Computed values

Formula  Case  Functional  Remark  Energy of the lowest split conduction-band-edge level in the doped crystal relative to the undoped edge [eV]  Spectral weight of the lowest sublevel of the split CBM [%]  Shift with doping of the next-to-lowest level of the split conduction band minimum (CBM) [eV]  Spectral weight carried by the second-lowest level arising from the conduction-band-edge splitting [%]
AlSb (F-43m) with a substitutional carbon concentration of 1.1×10²¹ cm⁻³ (6.25% of the antimony sublattice)  periodic impurity array (q = 0), undoped r2SCAN+rVV10 latt. params., w/o SOC  LAK on r2SCAN geometries  not checked against measurements  -0.001  78  0.146  9